First-principles data

| Compound | Space group | Theory | Remark | ΔH_mix relative to Be2Cd3SSe4 (Imm2) and Be2Zn3SSe4 (Imm2) [meV atom⁻¹] |
|---|---|---|---|---|
| Be2Cd2SSe4Zn | Cm | mBEEF | doubtful: it includes the strain energy of another functional's geometry | 6.744 |